Simulation summary

1. monoclinic SnCuAuAg (P2_1/m, #11): PET-OMAD-S (machine-learned potential) formation enthalpy -0.04 eV atom⁻¹